Computed values

Task: estimate the a learned potential, harmonic, on a structure that the potential relaxed and DFT didn't result for KTlSe (P-62m) (element: K).
Answer: lowest Γ-point optical phonon frequency from a machine-learned potential (negative if imaginary) -33 cm^-1, highest zone-centre mode wavenumber from an ML force field neglecting LO/TO splitting 122 cm^-1, lowest phonon frequency at cell-doubling wavevectors from a machine-learning potential (negative if imaginary) -38 cm^-1, MLIP minimum phonon frequency ω_min (negative if imaginary, otherwise 0) -38 cm^-1 and maximum phonon frequency (machine-learning potential) 144 cm^-1

Q: What does a learned potential, harmonic, on a structure that the potential relaxed and DFT didn't give for YPd2Be3 (Cmmm) (element: Be)?
A: The lowest Γ-point optical phonon frequency from a machine-learned potential (negative if imaginary) is 99 cm^-1, the highest zone-centre mode wavenumber from an ML force field neglecting LO/TO splitting is 619 cm^-1, the lowest phonon frequency at cell-doubling wavevectors from a machine-learning potential (negative if imaginary) is -30 cm^-1, the MLIP minimum phonon frequency ω_min (negative if imaginary, otherwise 0) is -30 cm^-1 and the maximum phonon frequency (machine-learning potential) is 647 cm^-1.

Q: What does a learned potential, harmonic, on a structure that the potential relaxed and DFT didn't give for Zr(SO4)2 (P-3m1)?
A: The lowest Γ-point optical phonon frequency from a machine-learned potential (negative if imaginary) is 52 cm^-1, the highest zone-centre mode wavenumber from an ML force field neglecting LO/TO splitting is 1383 cm^-1, the lowest phonon frequency at cell-doubling wavevectors from a machine-learning potential (negative if imaginary) is 61 cm^-1, the MLIP minimum phonon frequency ω_min (negative if imaginary, otherwise 0) is 0 cm^-1, the maximum phonon frequency (machine-learning potential) is 1436 cm^-1 and the average phonon frequency from a machine-learning interatomic potential is 527 cm^-1.

Task: estimate the a learned potential, harmonic, on a structure that the potential relaxed and DFT didn't result for Cs2Ti3O7 (P-42_1m).
Answer: lowest Γ-point optical phonon frequency from a machine-learned potential (negative if imaginary) 37 cm^-1, highest zone-centre mode wavenumber from an ML force field neglecting LO/TO splitting 915 cm^-1, lowest phonon frequency at cell-doubling wavevectors from a machine-learning potential (negative if imaginary) 36 cm^-1, MLIP minimum phonon frequency ω_min (negative if imaginary, otherwise 0) 0 cm^-1, maximum phonon frequency (machine-learning potential) 969 cm^-1 and average phonon frequency from a machine-learning interatomic potential 339 cm^-1

Q: What does a learned potential, harmonic, on a structure that the potential relaxed and DFT didn't give for KBaNb2N4 (P4mm)?
A: The lowest Γ-point optical phonon frequency from a machine-learned potential (negative if imaginary) is 72 cm^-1, the highest zone-centre mode wavenumber from an ML force field neglecting LO/TO splitting is 879 cm^-1, the lowest phonon frequency at cell-doubling wavevectors from a machine-learning potential (negative if imaginary) is -10 cm^-1, the MLIP minimum phonon frequency ω_min (negative if imaginary, otherwise 0) is -88 cm^-1 and the maximum phonon frequency (machine-learning potential) is 881 cm^-1.

Q: What does a learned potential, harmonic, on a structure that the potential relaxed and DFT didn't give for KTaB2O6 (Pmc21)?
A: The lowest Γ-point optical phonon frequency from a machine-learned potential (negative if imaginary) is -87 cm^-1, the highest zone-centre mode wavenumber from an ML force field neglecting LO/TO splitting is 1550 cm^-1, the lowest phonon frequency at cell-doubling wavevectors from a machine-learning potential (negative if imaginary) is -94 cm^-1, the MLIP minimum phonon frequency ω_min (negative if imaginary, otherwise 0) is -94 cm^-1 and the maximum phonon frequency (machine-learning potential) is 1552 cm^-1.

Task: estimate the a learned potential, harmonic, on a structure that the potential relaxed and DFT didn't result for LaPtSn (P-62m).
Answer: lowest Γ-point optical phonon frequency from a machine-learned potential (negative if imaginary) 71 cm^-1, highest zone-centre mode wavenumber from an ML force field neglecting LO/TO splitting 172 cm^-1, lowest phonon frequency at cell-doubling wavevectors from a machine-learning potential (negative if imaginary) 49 cm^-1, MLIP minimum phonon frequency ω_min (negative if imaginary, otherwise 0) 0 cm^-1, maximum phonon frequency (machine-learning potential) 179 cm^-1 and average phonon frequency from a machine-learning interatomic potential 109 cm^-1

Q: What does a learned potential, harmonic, on a structure that the potential relaxed and DFT didn't give for Hf3Zr3TcSb2 (P-62m) (at: A)?
A: The lowest Γ-point optical phonon frequency from a machine-learned potential (negative if imaginary) is 76 cm^-1, the highest zone-centre mode wavenumber from an ML force field neglecting LO/TO splitting is 200 cm^-1, the lowest phonon frequency at cell-doubling wavevectors from a machine-learning potential (negative if imaginary) is -18 cm^-1, the MLIP minimum phonon frequency ω_min (negative if imaginary, otherwise 0) is -18 cm^-1, the maximum phonon frequency (machine-learning potential) is 217 cm^-1 and the frequency of the softest phonon mode at A with a machine-learning interatomic potential (negative when imaginary) is -18 cm^-1.

Task: estimate the a learned potential, harmonic, on a structure that the potential relaxed and DFT didn't result for Zr4PdZn (Cmmm).
Answer: lowest Γ-point optical phonon frequency from a machine-learned potential (negative if imaginary) 72 cm^-1, highest zone-centre mode wavenumber from an ML force field neglecting LO/TO splitting 217 cm^-1, lowest phonon frequency at cell-doubling wavevectors from a machine-learning potential (negative if imaginary) -21 cm^-1, MLIP minimum phonon frequency ω_min (negative if imaginary, otherwise 0) -21 cm^-1 and maximum phonon frequency (machine-learning potential) 232 cm^-1

Q: What does a learned potential, harmonic, on a structure that the potential relaxed and DFT didn't give for two-layer pseudowollastonite (CaSiO3)?
A: The lowest Γ-point optical phonon frequency from a machine-learned potential (negative if imaginary) is 88 cm^-1, the highest zone-centre mode wavenumber from an ML force field neglecting LO/TO splitting is 1189 cm^-1, the lowest phonon frequency at cell-doubling wavevectors from a machine-learning potential (negative if imaginary) is 69 cm^-1, the MLIP minimum phonon frequency ω_min (negative if imaginary, otherwise 0) is 0 cm^-1, the maximum phonon frequency (machine-learning potential) is 1200 cm^-1 and the average phonon frequency from a machine-learning interatomic potential is 459 cm^-1.

Task: estimate the a learned potential, harmonic, on a structure that the potential relaxed and DFT didn't result for CsBaN3Cl2 (Pnma).
Answer: lowest Γ-point optical phonon frequency from a machine-learned potential (negative if imaginary) -30 cm^-1, highest zone-centre mode wavenumber from an ML force field neglecting LO/TO splitting 2149 cm^-1, lowest phonon frequency at cell-doubling wavevectors from a machine-learning potential (negative if imaginary) -33 cm^-1, MLIP minimum phonon frequency ω_min (negative if imaginary, otherwise 0) -33 cm^-1 and maximum phonon frequency (machine-learning potential) 2166 cm^-1

Task: estimate the a learned potential, harmonic, on a structure that the potential relaxed and DFT didn't result for K2PdSe4 (C2/m) (element: K).
Answer: lowest Γ-point optical phonon frequency from a machine-learned potential (negative if imaginary) 57 cm^-1, highest zone-centre mode wavenumber from an ML force field neglecting LO/TO splitting 271 cm^-1, lowest phonon frequency at cell-doubling wavevectors from a machine-learning potential (negative if imaginary) 31 cm^-1, MLIP minimum phonon frequency ω_min (negative if imaginary, otherwise 0) 0 cm^-1, maximum phonon frequency (machine-learning potential) 272 cm^-1 and average phonon frequency from a machine-learning interatomic potential 132 cm^-1

Task: estimate the a learned potential, harmonic, on a structure that the potential relaxed and DFT didn't result for Cs2NaSbS4 (I-42m).
Answer: lowest Γ-point optical phonon frequency from a machine-learned potential (negative if imaginary) 42 cm^-1, highest zone-centre mode wavenumber from an ML force field neglecting LO/TO splitting 381 cm^-1, lowest phonon frequency at cell-doubling wavevectors from a machine-learning potential (negative if imaginary) 9 cm^-1, MLIP minimum phonon frequency ω_min (negative if imaginary, otherwise 0) 0 cm^-1, maximum phonon frequency (machine-learning potential) 398 cm^-1 and average phonon frequency from a machine-learning interatomic potential 159 cm^-1

Task: estimate the a learned potential, harmonic, on a structure that the potential relaxed and DFT didn't result for KNaCa2B2O6 (P-6).
Answer: lowest Γ-point optical phonon frequency from a machine-learned potential (negative if imaginary) 77 cm^-1, highest zone-centre mode wavenumber from an ML force field neglecting LO/TO splitting 1241 cm^-1, lowest phonon frequency at cell-doubling wavevectors from a machine-learning potential (negative if imaginary) -29 cm^-1, MLIP minimum phonon frequency ω_min (negative if imaginary, otherwise 0) -29 cm^-1 and maximum phonon frequency (machine-learning potential) 1372 cm^-1

Q: What does a learned potential, harmonic, on a structure that the potential relaxed and DFT didn't give for Sr2PtHg4In4 (P4/mmm)?
A: The lowest Γ-point optical phonon frequency from a machine-learned potential (negative if imaginary) is -30 cm^-1, the highest zone-centre mode wavenumber from an ML force field neglecting LO/TO splitting is 162 cm^-1, the lowest phonon frequency at cell-doubling wavevectors from a machine-learning potential (negative if imaginary) is -35 cm^-1, the MLIP minimum phonon frequency ω_min (negative if imaginary, otherwise 0) is -35 cm^-1 and the maximum phonon frequency (machine-learning potential) is 172 cm^-1.

Task: estimate the PET-MAD, harmonic, on a structure that the potential relaxed and DFT didn't result for YMg5 (P6/mmm) (element: Y).
Answer: lowest Γ-point optical phonon frequency from a machine-learned potential (negative if imaginary) -51 cm^-1, highest zone-centre mode wavenumber from an ML force field neglecting LO/TO splitting 352 cm^-1, lowest phonon frequency at cell-doubling wavevectors from a machine-learning potential (negative if imaginary) -46 cm^-1, MLIP minimum phonon frequency ω_min (negative if imaginary, otherwise 0) -51 cm^-1 and maximum phonon frequency (machine-learning potential) 376 cm^-1

Q: What does a learned potential, harmonic, on a structure that the potential relaxed and DFT didn't give for In5Sn3 (Cmcm)?
A: The lowest Γ-point optical phonon frequency from a machine-learned potential (negative if imaginary) is 11 cm^-1, the highest zone-centre mode wavenumber from an ML force field neglecting LO/TO splitting is 189 cm^-1, the lowest phonon frequency at cell-doubling wavevectors from a machine-learning potential (negative if imaginary) is -1 cm^-1 and the maximum phonon frequency (machine-learning potential) is 190 cm^-1.

Task: estimate the a learned potential, harmonic, on a structure that the potential relaxed and DFT didn't result for GdOsH3 (Pm-3m) (element: H).
Answer: lowest Γ-point optical phonon frequency from a machine-learned potential (negative if imaginary) 98 cm^-1, highest zone-centre mode wavenumber from an ML force field neglecting LO/TO splitting 1256 cm^-1, lowest phonon frequency at cell-doubling wavevectors from a machine-learning potential (negative if imaginary) -26 cm^-1, MLIP minimum phonon frequency ω_min (negative if imaginary, otherwise 0) -26 cm^-1 and maximum phonon frequency (machine-learning potential) 1504 cm^-1

Q: What does PET-OMAD, harmonic, on a structure that the potential relaxed and DFT didn't give for SrTlPbH (P3m1) (element: Sr)?
A: The lowest Γ-point optical phonon frequency from a machine-learned potential (negative if imaginary) is 80 cm^-1, the highest zone-centre mode wavenumber from an ML force field neglecting LO/TO splitting is 878 cm^-1, the lowest phonon frequency at cell-doubling wavevectors from a machine-learning potential (negative if imaginary) is -17 cm^-1, the MLIP minimum phonon frequency ω_min (negative if imaginary, otherwise 0) is -17 cm^-1 and the maximum phonon frequency (machine-learning potential) is 1001 cm^-1.

Task: estimate the a learned potential, harmonic, on a structure that the potential relaxed and DFT didn't result for Re3SnAs2P4 (I4/mmm) (element: Sn).
Answer: lowest Γ-point optical phonon frequency from a machine-learned potential (negative if imaginary) 109 cm^-1, highest zone-centre mode wavenumber from an ML force field neglecting LO/TO splitting 410 cm^-1, lowest phonon frequency at cell-doubling wavevectors from a machine-learning potential (negative if imaginary) 68 cm^-1, MLIP minimum phonon frequency ω_min (negative if imaginary, otherwise 0) 0 cm^-1, maximum phonon frequency (machine-learning potential) 410 cm^-1 and average phonon frequency from a machine-learning interatomic potential 240 cm^-1

Task: estimate the a learned potential, harmonic, on a structure that the potential relaxed and DFT didn't result for GdTi3H8 (Pm-3m) (element: H).
Answer: lowest Γ-point optical phonon frequency from a machine-learned potential (negative if imaginary) 166 cm^-1, highest zone-centre mode wavenumber from an ML force field neglecting LO/TO splitting 1295 cm^-1, lowest phonon frequency at cell-doubling wavevectors from a machine-learning potential (negative if imaginary) 100 cm^-1, MLIP minimum phonon frequency ω_min (negative if imaginary, otherwise 0) 0 cm^-1, maximum phonon frequency (machine-learning potential) 1310 cm^-1 and average phonon frequency from a machine-learning interatomic potential 857 cm^-1

Q: What does a learned potential, harmonic, on a structure that the potential relaxed and DFT didn't give for LiN (Pmmm)?
A: The lowest Γ-point optical phonon frequency from a machine-learned potential (negative if imaginary) is 252 cm^-1, the highest zone-centre mode wavenumber from an ML force field neglecting LO/TO splitting is 1537 cm^-1, the lowest phonon frequency at cell-doubling wavevectors from a machine-learning potential (negative if imaginary) is -32 cm^-1, the MLIP minimum phonon frequency ω_min (negative if imaginary, otherwise 0) is -32 cm^-1 and the maximum phonon frequency (machine-learning potential) is 1537 cm^-1.

Q: What does a learned potential, harmonic, on a structure that the potential relaxed and DFT didn't give for Na3PO2S2 (Cm)?
A: The lowest Γ-point optical phonon frequency from a machine-learned potential (negative if imaginary) is 101 cm^-1, the highest zone-centre mode wavenumber from an ML force field neglecting LO/TO splitting is 1095 cm^-1, the lowest phonon frequency at cell-doubling wavevectors from a machine-learning potential (negative if imaginary) is 46 cm^-1, the MLIP minimum phonon frequency ω_min (negative if imaginary, otherwise 0) is 0 cm^-1, the maximum phonon frequency (machine-learning potential) is 1127 cm^-1 and the average phonon frequency from a machine-learning interatomic potential is 310 cm^-1.

Q: What does PET-MAD, harmonic (on a structure that the potential relaxed and DFT didn't) give for KCd4As3 (P4/mmm) (element: K)?
A: The lowest Γ-point optical phonon frequency from a machine-learned potential (negative if imaginary) is 40 cm^-1, the highest zone-centre mode wavenumber from an ML force field neglecting LO/TO splitting is 179 cm^-1, the lowest phonon frequency at cell-doubling wavevectors from a machine-learning potential (negative if imaginary) is 9 cm^-1, the MLIP minimum phonon frequency ω_min (negative if imaginary, otherwise 0) is 0 cm^-1, the maximum phonon frequency (machine-learning potential) is 191 cm^-1 and the average phonon frequency from a machine-learning interatomic potential is 101 cm^-1.